Simulation summary

Q: What does DFT-r2SCAN give for a Zn atom (bonded to 4 O; to 5 O without the defect; 2.57 Å from the defect) at an O vacancy (charge 0; the missing O was bonded to 2 In and 2 Zn; nearest metals Zn at 1.7 Å, In at 1.9 Å, In at 2.1 Å, Zn at 2.6 Å and Zn at 3.2 Å) in non-crystalline InGaZnO4 formed by cooling at 270 kelvin per picosecond (remark: not checked against measurements; a learned potential made the glass; with the core hole its sign may differ)?
A: The initial-state contribution to the Zn 1s binding energy shift from the average over Zn atoms in the defect-free film is -0.19 eV and the initial-state chemical shift of the Zn 1s XPS binding energy from the same atom's defect-free value is 0.29 eV.

Task: estimate the DFT-r2SCAN result for a Zn atom (bonded to 4 O; 3.66 Å from the defect) at an O vacancy (charge +2; the missing O was bonded to 2 In, 1 Ga and 1 Zn; nearest metals Ga at 2.1 Å, Zn at 2.4 Å, In at 2.4 Å, In at 2.6 Å and Ga at 3.2 Å) in amorphous oxide with a metal composition of In:Ga:Zn = 2:1:2 (remark: not checked against measurements; a learned potential made the glass; without the cell's charged background, about 0.2 eV higher per unit of positive charge; with the core hole its sign may differ).
Answer: initial-state contribution to the Zn 1s binding energy shift from the average over Zn atoms in the defect-free film 0.50 eV and initial-state chemical shift of the Zn 1s XPS binding energy from the same atom's defect-free value 0.09 eV